First-principles data

Formula, Symmetry, Method, Remark, Formation energy [eV per atom]
Ca2C3, Pnnm, GGA-PBEsol, -, -0.12
Ca2LuPt7P3, No. 119, MACE-MPA-0 (machine-learned potential), -, -1.07
Rb2InAuH6, No. 139, r2SCAN meta-GGA, -, -0.08
Cd6S5Se, No. 21, GGA-PBEsol, -, -0.63
Zr3NbAl2N2, No. 156, r2SCAN meta-GGA, -, -1.11
MgPd5Cd2, No. 139, PET-MAD-S 1.6 (machine-learned potential), -, -0.47
Co3PtCu, R3m, GGA-PBEsol, -, 0.10
Zr2TaNi4Si4, No. 44, r2SCAN meta-GGA, -, -0.82
SnV2Te3Se3, No. 156, MACE-MPA-0 (machine-learned potential), doubtful: it includes the strain energy of another functional's geometry, -0.36
Ir2Si, Fm-3m, RPA@PBEsol, doubtful: it includes the strain energy of another functional's geometry, -0.39
Nb3ZnIn2, No. 123, HSE06 hybrid DFT, doubtful: it includes the strain energy of another functional's geometry, -0.05
Pb2H6Zn, No. 14, HSE06 hybrid DFT, doubtful: it includes the strain energy of another functional's geometry, 0.36